Calculated properties

Ti5ZnSb2 (space group I4/mcm), (101) surface, 11.4 Å film | r²SCAN | work function φ: 3.8 eV